M-phase (P21/c) ZrO2 (111) film with 6 layers of metal ions and vacuum on both sides, no adsorbates, 1 La substituting for Zr and 1 H_i per 49 Å² supercell, dopants in the second cation plane | one-shot HSE06 on r2SCAN+rVV10 orbitals and geometries (remark: the same calculation in r2SCAN+rVV10 missed its lab check) | segregation energy from the film's middle (negative if favorable): -0.909 eV per La